According to r2SCAN, GaN (#186) (WZ, [2-1-13] tension, other σ$_{ij}$ = 0) has a d(Ga–N) of the most stretched bond at tensile strain ε = 0% of 1.955 Å, a d(Ga–N) of the most stretched bond at tensile strain ε = 1% of 1.961 Å, a d(Ga–N) of the most stretched bond at tensile strain ε = 2.5% of 1.971 Å, a d(Ga–N) of the most stretched bond at tensile strain ε = 5% of 1.990 Å, a d(Ga–N) of the most stretched bond at tensile strain ε = 7.5% of 2.011 Å and a d(Ga–N) of the most stretched bond at tensile strain ε = 10% of 2.037 Å.